First-principles data

monoclinic Sr₂RuCuZn₆ (No. 12), (001) in-plane biaxial strain of +3%, no out-of-plane cell relaxation; hybrid DFT (HSE06); theoretical band gap 0.00 eV
tetragonal BaCuTe₂ (No. 129); DFT (PBEsol); bulk modulus 41 GPa